Calculated properties

Within r2SCAN meta-GGA, BaMg4Cu (Pmma) is found to have a reflectance (450 nm) of 69 %, a reflectance (550 nm) of 70 %, a reflectance (633 nm) of 68 % and a reflectance (650 nm) of 69 %.